Calculated properties

formula; symmetry; system; method; remark; result
Ge-doped o-ZrO2 (Pca2₁) at 12.5% of the cation sites, with the dopants layered in successive adjacent cation planes perpendicular to a; -; fully relaxed Zr28Ge4O64 supercell; r²SCAN+rVV10; -; "density 5.994 g/cm³; effective polar phonon frequency 302 cm-1"
ytterbium-doped tetragonal Hf0.5Zr0.5O2 (space group P42/nmc) with Yb on 6.25% of its cation sites and compensating vacancies on 1.56% of its O sites; -; no applied stress, one SQS realization with cell contents Hf15Zr15Yb2O63; HSE06 on r²SCAN+rVV10 geometries; "not checked against measurements; 4f levels left out"; computed band gap (counting any defect levels) 5.78 eV
PZT 50/50; R3m, No. 160; W interstitial defect; HSE06; -; "distance from the W atom to its nearest neighbour, O (charge +6) 1.84 Å; distance from the W atom to its nearest neighbour, O (charge +4) 1.85 Å; distance from the W atom to its nearest neighbour, O (charge +3) 1.86 Å; distance from the W atom to its nearest neighbour, O (charge +2) 2.03 Å; distance from the W atom to its nearest neighbour, O (charge +1) 2.08 Å; distance from the W atom to its nearest neighbour, O (charge 0) 2.11 Å"
the gas-phase reaction Ge(vinyl)Cl3 → GeHCl3 + C2H2; -; -; ωB97M(2)//PBE0-D3(BJ); not checked against measurements; activation enthalpy at 298 K (one step) 408.7 kJ/mol
CH3CCN(CH3)CH3 adsorbed on Al/Ni-terminated NiAl(110); -; -; rev-vdW-DF2; -; "zero-point energy change on adsorption 0.03 eV; net Bader charge on the adsorbate -1.35 e; work function change on adsorption (one adsorbate per 0.94 nm²) -1.08 eV; highest harmonic wavenumber of the adsorbate 3015 cm-1"
InGaZnO4 in a low-density amorphous state at 5.53 g/cm³; -; In atom (bonded to 5 O at 2.09 to 2.15 Å), melt-quench model no. 3, without defects; LAK on r²SCAN geometries; "such values missed their lab check, which had only other elements; a learned potential made the glass"; quadrupole coupling C_Q of ¹¹⁵In 341 MHz
a bilayer of α-In2Se3 (fourfold side up) on α-In2Se3 (fourfold side down) sliding from AbBcA BaCcB to AbBcA CbAaC stacking; -; sites lettered from the bottom, anions in capitals; optB86b-vdW; not checked against measurements; "2D elastic constant C11 of one layer 67.0 N/m; 2D elastic constant C12 of one layer 26.5 N/m"
Σ3 CSL asymmetric tilt boundary in bcc Mo (GB planes (77-8) and (-1-14), rotation axis [1-10]); -; -; r2SCAN; this method missed its lab check; "grain boundary energy 0.999 J/m²; excess volume per area 0.10 Å"
HfO2/SiO2/(110) Si heterostructure; -; "O atom (bonded to 1 H at 0.97 Å, 1 Si at 1.71 Å and 1 Hf at 2.17 Å; bonded to the added H; 1.4 Å into the amorphous SiO2 from the SiO2/HfO2 interface nearest the channel's lower face) at interstitial H (charge +1; 1.5 Å into the amorphous SiO2 from the SiO2/HfO2 interface nearest the channel's lower face) in a stack"; r²SCAN ΔSCF on HSE06 geometries; "atoms' shifts narrowly missed their lab check; one small model of the interface; a final state kept from drawing electrons into an empty level"; core-level O 1s binding-energy shift (relative to the same atom without the defect) 3.77 eV
tetragonal ZrO2 (P42/nmc); -; film constrained in plane to the (111) net of the polar phase, biaxially strained by -2%, in its own energetically favored orientation; PBEsol; not checked against measurements; "shortest edge of the pseudocubic cell 5.050 Å; middle edge of the pseudocubic cell 5.052 Å; longest edge of the pseudocubic cell 5.186 Å"
the reaction CH3CH* → CH3C* + H* on Si-terminated NiSi2(111); -; -; harmonic transition-state theory on r²SCAN+rVV10//rev-vdW-DF2; the same calculation in rev-vdW-DF2 missed its lab check on barriers; "log10 of the forward rate constant in s⁻¹ (200 °C) -3.0; log10 of the forward rate constant in s⁻¹ (300 °C) -0.1; log10 of the forward rate constant in s⁻¹ (400 °C) 1.9; log10 of the backward rate constant in s⁻¹ (300 °C, per site at unit coverages) 4.4"
gas-phase dissociation Ta(OMe) → Ta + OCH3; -; -; r²SCAN-D4//ωB97X-D3(BJ); "not checked against measurements; includes a large, rough spin-orbit shift; an atom's spin-orbit lowering may be too small"; bond dissociation energy at 0 K 4.29 eV